HSE06 on r2SCAN+rVV10 geometries predicts that a polar o-phase (Pca21) Hf$_{0.5}$Zr$_{0.5}$O$_2$ (010) film with 3 layers of metal ions and vacuum on both sides (polar axis c, Hf and Zr in alternate planes, bare) (remark: not checked against measurements; it may have no barrier to the lower form; only metastable; the k-mesh can miss a band edge) has an electron affinity relative to the lower of the film's two vacuum levels of 2.89 eV.